* Hf3VN4 [#166]: DFT-r2SCAN D(E) averaged from about 0.4 eV below to about 0.4 eV above E_F 0.410 states/eV per atom
* Mo4NiCuAl10 [#47], neutral Mo-on-Al antisite defect (next to 8 Al and 4 Mo), periodic cell with 32 atoms: DFT-PBEsol D(E) averaged from about 0.4 eV below to about 0.4 eV above E_F 0.468 states/eV per atom
* SrNi4O8 [R-3m], Si substituting for O (site 1 of 2), 1 in 16: N12 D(E) averaged from about 0.4 eV below to about 0.4 eV above E_F 0.663 states/eV per atom, spin polarization ratio near the Fermi energy -4.54 %, total spin moment per cell 2.762 μ_B, maximum local spin moment 0.886 μ_B
* HfTiSb [#129], Bi atom occupying a Sb lattice site, sublattice concentration 1/8: DFT-HSE06 D(E) averaged from about 0.4 eV below to about 0.4 eV above E_F 0.461 states/eV per atom
* FePt2Pd2Ni3 [P2/m]: DFT-r2SCAN D(E) averaged from about 0.4 eV below to about 0.4 eV above E_F 0.759 states/eV per atom, spin polarization ratio near the Fermi energy -57.82 %, Hill-averaged shear modulus G_H 88.16 GPa, Hill Young's modulus E_H 230.8 GPa, maximum local spin moment 3.356 μ_B, Poisson's ratio (Hill) 0.309
* Ni5As2 [#72]: DFT-r2SCAN D(E) averaged from about 0.4 eV below to about 0.4 eV above E_F 0.632 states/eV per atom
* Ti4TaAl5 [P4/mmm], Pb substituting for Al (site 2 of 3), 1 in 20: r2SCAN-L D(E) averaged from about 0.4 eV below to about 0.4 eV above E_F 0.769 states/eV per atom
* MnCo2Al4 [R-3m], neutral Co-on-Mn antisite, 42-atom cell: DFT-r2SCAN D(E) averaged from about 0.4 eV below to about 0.4 eV above E_F 0.449 states/eV per atom, spin polarization ratio near the Fermi energy -0.65 %, total spin moment per cell 3.389 μ_B, maximum local spin moment 3.271 μ_B